First-principles data

bare TiN(100), full inhibitor layer of acetic acid (bound by AcOH → C2H3O2* + ½ H2), 1.78 nm² cell, 5.6 molecules per nm² by r2SCAN+rVV10 -> average O-Ti bond length to the surface 2.05 Å, mean Bader (QTAIM) charge of a molecule's largest adsorbed fragment -0.69 e, supercell dipole moment change from the uninhibited surface, positive when the positive end points to the vacuum -0.08 e Å
amorphous form of In₂O₃, O atom (bonded to 3 In; 3.47 Å from the defect) at interstitial H (charge -1; as a hydroxyl; nearest metals In at 2.6 Å, In at 2.7 Å, In at 2.7 Å, In at 2.8 Å and In at 2.9 Å) by r²SCAN (remark: such values missed their lab check; a learned potential made the glass; it may ionize in a larger cell; metals trap two of the electrons, and in HSE06 such forms are almost never as stable as charge +1) -> ¹⁷O QCC (C_Q) 5.08 MHz, asymmetry η_Q of the quadrupole coupling tensor 0.62
NH₂/NH-terminated β-Si₃N₄(0001) with 6.0 NH₂ nm⁻² and 6.0 NH nm⁻², Cl atom (bonded to B; accepting an H bond from N; one of 3 alike) of intact adsorbed BCl3, coverage 0.67 per nm² by r2SCAN on r2SCAN+rVV10 geometries -> ground-state partial charge on Cl from Bader analysis -0.73 e, Bader charge of Cl with the core hole (hole charge included) 0.03 e, Bader electrons gained by the adsorbate upon core-hole creation (overestimates the charge transfer) 0.12, initial-state Cl 2p3/2 CLS range over like atoms (max − min) 0.22 eV
adsorbed cyclo[C(CH₂CH₃)CH₂CH₂CH₂CH] on the Ru/Si-terminated CsCl-type RuSi(110) surface by detailed balance with unit sticking on rev-vdW-DF2 (remark: this method missed its lab check on binding energies) -> log10 of the desorption rate constant in s⁻¹ at 200 °C 8.7, log10 of the desorption rate constant in s⁻¹ at 300 °C 10.3, log10 of the desorption rate constant in s⁻¹ at 400 °C 11.4
substitutional Cu on the Mo site in amorphous Mo₂C, mean over sites by RPBE on r2SCAN geometries (remark: not checked against measurements; a learned potential made the glass; some hops end in hardly any well; sites were chosen for an easy hop of the host's atom) -> energy barrier for hopping into an adjacent Mo vacancy 0.41 eV, vacancy-hop activation energy relative to Mo self-diffusion (migration barrier difference minus binding energy) -0.70 eV
amorphous SiO2 with 4.1 OH per nm², (cyclopentadienyl)trimethoxohafnium adsorbed on a full inhibitor layer of (dimethylamino)trimethylsilane (bound by SiMe3(NMe2) + H* → SiC3H9* + C2H7N; 2.8 per nm²), 1.45 nm² cell by transition-state theory on ωB97M-V//r2SCAN+rVV10 (remark: not checked against measurements; one patch of a glass that a learned potential made; the slab has a lower form; with estimated vibrations) -> activation energy for molecular desorption from the Arrhenius equation at 250 °C 0.73 eV, log10 k_des (k_des in s⁻¹) for desorption of the intact molecule at 150 °C 9.6, log10 k_des (k_des in s⁻¹) for desorption of the intact molecule at 250 °C 11.3, log10 k_des (k_des in s⁻¹) for desorption of the intact molecule at 350 °C 12.4
TaSe₃ in P2₁/m, r2SCAN structure, axes b < a < c by GGA-PBEsol (remark: without dispersion, so weakly bound layers or chains may lie too far apart) -> ρλ (constant λ, from direction-averaged σ) 95.3 ×10⁻¹⁶ Ω m²
Pca2_1 Hf₀.₅Zr₀.₅O₂ (011) slab in vacuum (8 cation layers), polar axis c, Hf and Zr in alternate planes, with 3 HCl taken up on each face per 37 Å² cell by PBEsol on r2SCAN+rVV10 geometries (remark: not checked against measurements) -> parent bulk phase energy with the monoclinic (P21/c) bulk set to zero 55.2 meV per cation
AlCu₃ in Pmmn, 0.2 at.% excess Cu, with the a axis shorter than b by r2SCAN + dilute-defect thermodynamics (remark: this method missed its lab check on diffusion in compounds; a lower path may exist) -> E_a = E_f + E_m for diffusion along [001] mediated by Al antisite-vacancy pairs at 300 °C, effective value 2.69 eV, E_a = E_f + E_m for diffusion along [001] mediated by Cu antisite-vacancy pairs at 300 °C, effective value 2.11 eV, total effective activation energy along c for diffusion by vacancy pairs (divacancies) at 300 °C, formation plus migration 3.23 eV
monoclinic ZrO₂, Os on the Zr site (Os_Zr), in its lowest form at each charge by DD-r2SCAN (remark: the supercell may bias an open shell's anisotropy; not checked against measurements) -> strain derivative of the defect formation energy, dE_f/dε, for biaxial tension in the (001) plane, q = -1, E_F at the VBM 22 meV/%, rate of change of formation energy with axial tensile strain, stress applied along [100] only, charge -1, electron chemical potential at the valence band maximum -56 meV/%
4H-SiC, Ti interstitial (Tiᵢ), 4H polytype, charge +1, spin 3/2, about C3v symmetry, nucleus: C with 4 Si at 1.88 to 1.89 Å, 5.0 Å from the atom with the most spin, mean of 3 alike by DD-PBE0 on HSE06 geometries -> ¹³C isotropic hyperfine parameter a_iso 4.94 MHz, ¹³C anisotropic hyperfine parameter b (A∥ = a + 2b) 0.28 MHz, N↑ − N↓ in the atom's Voronoi cell 0.009 electrons
single aluminum atom substituted into the tungsten lattice 4.4 Å beneath the (110) face by rev-vdW-DF2 (remark: this method missed its lab check on pure metals) -> Al_W defect formation energy with chemical potentials from solid Al and solid W 0.08 eV
reaction C6H6* → cyclo[CCHCHCHCHCH]* + H* on Si-terminated TiSi(210) (axes b < c < a) by RPBE//rev-vdW-DF2 -> apparent activation barrier, referenced to the gas-phase reactant 1.34 eV
ZrAl₃ in I4/mmm, Si on the Al site (Si_Al), the 4e Al site, D023 structure by LAK + defect scattering theory (remark: not checked against measurements) -> orientationally averaged specific residual resistivity (dilute limit) 3.42 μΩ cm per at.%
gas-phase silylation Cu(Me-amd) + SiH4 → Cu(SiH3) + HMe-amd, HMe-amd: N,N'-dimethylacetamidine, Me-amd: N,N'-dimethylacetamidinate by PBE0-D3(BJ)//ωB97X-D3(BJ) (remark: not checked against measurements; the saddle lies below the separated products) -> Δ‡H at 298 K (singlet PES, referenced to separated reactants) -37.4 kJ/mol
initially unpassivated InP(110) with hydrogen adsorbed to an areal density of 12.2 atoms/nm², removal of one surface atom as PH3(g), 1.47 nm² cell by HSE06//r2SCAN+rVV10 (remark: not checked against measurements; a rebuilt layer, which a real surface needn't reach; an upper bound) -> ΔE_rem (minimum over sites found, any ligands supplied by the surface) 0.12 eV
Si substituting for Mo at the asymmetric 60° grain boundary (-9 3 4)/(-5 -1 20) in C11b MoSi2, lowest arrangement found, 6.63 antisite atoms per nm² by PBEsol + Landauer transport (remark: the same calculation in r2SCAN missed its lab check on pure metals' clean boundaries; includes any change in the boundary's own structure; a lower structure may exist; sensitive to the cell, as the crystal has few channels) -> ΔRA relative to the clean boundary 6.2 fΩ m²
a-Al₂O₃ (7.2 OH/nm²), reaction [C5H7O2]* + MoOF4 → F* + [C5H7O2]MoOF3* at a full inhibitor layer of acetylacetone (enol) (bound by Hacac + OH* → C5H7O2* + H2O; 3.6 per nm²), less one molecule per cell,, 1.11 nm² cell, gas at 10 Pa by transition-state theory on optB88-vdW//r2SCAN+rVV10 (remark: not checked against measurements; one patch of a glass that a learned potential made; the slab has a lower form; with estimated vibrations) -> log10 of the first-order rate constant for reaction of the adsorbed species, in s⁻¹, at 400 °C -0.6
clean m-HfO₂(1̄11), C atom (bonded to 3 H and N; C-N 1.49 Å) of intact adsorbed SiMe3(NMe2), coverage 0.76 per nm² by HSE06 ΔSCF on r2SCAN+rVV10 geometries (remark: its lab check passed, but had no case like this) -> C 1s core-level binding energy (CLBE, from the surface's pre-adsorption vacuum level, aligned to one measured peak) 290.79 eV
gaseous [MoH4]2 by PBE0-D3(BJ) -> shortest centre–ligand Mo–H bond length 1.650 Å, longest molybdenum-hydrogen distance from centre to ligand 2.049 Å, IAO charge on the central Mo 0.64 e, net Bader charge on the Mo center 1.25 e, through-space distance between the two central atoms 2.388 Å
gaseous SiMe2Cl, name: chlorodimethylsilicon by ωB97M-V//ωB97X-D3(BJ) -> contribution of silicon 3p atomic orbitals to the molecular orbital holding the excess electron in the relaxed anion 51 %, contribution of silicon 3s atomic orbitals to the molecular orbital holding the excess electron in the relaxed anion 23 %, contribution of carbon 2p atomic orbitals to the molecular orbital holding the excess electron in the relaxed anion 7 %, contribution of chlorine 3p atomic orbitals to the molecular orbital holding the excess electron in the relaxed anion 7 %, contribution of hydrogen 1s atomic orbitals to the molecular orbital holding the excess electron in the relaxed anion 6 %, RMS radius of the excess-electron orbital in the relaxed anion 1.9 Å
La,Al-codoped polar orthorhombic (Pca2_1) Hf₀.₅Zr₀.₅O₂ with La on 3.12% and Al on 3.12% of the cation sites and compensating vacancies on 1.56% of the O sites, stress-free, one quasi-random Hf15Zr15LaAlO63 cell, uniform polarization reversal with oxygen crossing the cation planes, through Pbcm by r2SCAN+rVV10 -> anion switching displacement relative to the cations (mean) 0.712 Å, path-averaged Z* per anion -2.02 e
gas-phase reaction CH3CHCHN(CH3)CH3 → CH3CHCHNCH3 + CH3 by PBE0-D3(BJ) -> ΔH_rxn at 298 K 265.8 kJ/mol, Δ_rS(298 K, 1 bar) 169 J/(mol K)
Au in Fm3̄m, free-standing [111] nanowire (d = 0.47 nm), 7 atoms per repeat, 300 K, current along the wire by RPBE on rescaled r2SCAN geometries (remark: not checked against measurements; very sensitive to the Fermi level) -> ballistic Landauer conductance 1.92 G₀, conductance per unit cross-section in the ballistic limit 0.836 ×10¹⁵ S/m², ratio of ballistic conductance per cross-sectional area to that of the bulk 1.02, σ/σ_bulk (same constant τ) 0.191